DFT results

r2SCAN+rVV10 run on Sb4Se3S3 (Pmc21) finished: percent change of axes for 1 percent of volume (a) = 0.07, percent change of axes for 1 percent of volume (b) = 0.34, percent change of axes for 1 percent of volume (c) = 0.59
r²SCAN run on TlCuZrS3 (Cmcm) finished: percent change of axes for 1 percent of volume (a) = 0.22, percent change of axes for 1 percent of volume (b) = 0.60, percent change of axes for 1 percent of volume (c) = 0.18
r²SCAN run on AlNb3C2 (#194) finished: percent change of axes for 1 percent of volume (a) = 0.32, percent change of axes for 1 percent of volume (c) = 0.36
r²SCAN run on LaIn2 (Imma) finished: percent change of axes for 1 percent of volume (a) = 0.22, percent change of axes for 1 percent of volume (b) = 0.35, percent change of axes for 1 percent of volume (c) = 0.43